Simulation summary

clean anatase TiO2(101) surface, Br atom (bonded to H, and to Ti of the surface) of intact adsorbed HBr, θ = 0.86 nm⁻² | r2SCAN+rVV10 (remark: at best metastable, as a reacted form is lower) | Br-H bond distance: 1.42 Å | Br(adsorbate)-Ti(surface) bond distance: 3.02 Å | z coordinate relative to the highest non-hydrogen atom of the slab without adsorbate: 2.0 Å